First-principles data

Calculations on the reaction O-SiMe3* + AlMe2(OiPr) → O-AlMe(OiPr)* + SiMe4 (inhibitor's displacement; following O-H* + SiMe3(NMe2) → O-SiMe3* + HNMe2; the grafted Si is bonded to one O of the surface) on hydroxylated (101) surface of α-cristobalite SiO2, 4.9 OH nm⁻², all single silanols (1.63 nm² surface cell) with HSE06-D3(BJ)//r2SCAN+rVV10 (remark: not checked against measurements; a higher saddle may lie on the way) yield a surface reaction barrier from the adsorbed reactant, E_act of 2.04 eV, a transition-state energy relative to the separated reactants of 0.44 eV and a reverse reaction barrier relative to the adsorbed product state of 2.22 eV.
Calculations on the reaction Si-H* + HfCp(NMe2)3 → Si-NMe2* + HfH(C5H5)(NMe2)2 (ligand's swap with surface hydrogen) on H-terminated Si(100)-(2×1) with one H per dimer atom (1.18 nm² surface cell) with r2SCAN+rVV10 (remark: not checked against measurements; a lower path may exist) yield a surface reaction barrier from the adsorbed reactant, E_act of 1.24 eV, a transition-state energy relative to the separated reactants of 0.57 eV, a reverse reaction barrier relative to the adsorbed product state of 0.82 eV and an energetic span of the reaction path, desorption included (largest rise from any state to a later one) of 1.24 eV.